{"compound": "ordered InP0.75As0.25", "space_group": "P3m1", "method": "SOGGA", "theoretical energy band gap [eV]": 0.3}
{"compound": "Rh3In2S2", "space_group": "R-3m", "method": "HSE06", "theoretical energy band gap [eV]": 0.0}
{"compound": "ordered Ga0.2Al0.8Sb", "space_group": "I-4m2", "lab value": "Ga0.2Al0.8Sb (alloy, F-43m): band gap = 1.49 eV (300 K, cast ingot, p-type 8.6e17 to 2.8e18 cm-3, optical)", "method": "HSE06", "theoretical energy band gap [eV]": 1.5}
{"compound": "Sc3Pd2Zn", "space_group": "P4/mmm", "system": "(110) slab, 9.3 Å thick film", "method": "r2SCAN", "theoretical energy band gap [eV]": 0.0}